DFT results

Compound  Space group  System  Theory  Remark  Result  experiment
AuCuAl2O4  P-6m2  -  PET-MAD-S 1.6 (machine-learned potential)  -  minimum optical phonon frequency ω_min at the Γ point (imaginary modes negative) 77.53 cm⁻¹; lattice thermal conductivity at 300 K, averaged over x, y and z 33.98 W/(m·K); lattice thermal conductivity κ⊥ (normal to c) at 300 K 39.57 W/(m·K); c-axis lattice thermal conductivity at 300 K 22.79 W/(m·K); average lattice thermal conductivity of the isotopically pure crystal at 300 K 34.23 W/(m·K)  -
CuAgBr2  P-4m2  -  r2SCANh  -  calculated energy gap 1.60 eV  -
Hf2TiMnAl3  P6mm  +1% strain applied along the [11-20] axis  r2SCAN+rVV10  doubtful  volume per atom 17.2 Å^3/atom  -
ordered CuAlS1.5Te0.5  C2  -  r²SCAN  -  calculated lowest direct bandgap 1.617 eV  -
Ga2O3  R-3  at p = 6 GPa  GGA-PBEsol  -  minimum optical phonon frequency ω_min at the Γ point (imaginary modes negative) 137.7 cm⁻¹; average ε∞ 4.181; direction-averaged n(0) 2.045; Δn (ne − no) -0.097  Ga2O3 (C2/m) at ambient pressure: electronic permittivity 3.7 (square of refractive index); Ga2O3 (β, C2/m) at ambient pressure: refractive index 1.95 (at 800 nm, approximate, anisotropy very small)
TiB3N4  Pm  -  GGA-PBEsol  -  minimum optical phonon frequency ω_min at the Γ point (imaginary modes negative) 201.4 cm⁻¹  -
Ta2MoCu6Al3  Cmmm  -  MACE-MPA-0 (machine-learned potential)  -  B0 161 GPa  -
SrHOBr  P63mc  -  DFT-LDA  -  minimum optical phonon frequency ω_min at the Γ point (imaginary modes negative) 36.58 cm⁻¹  -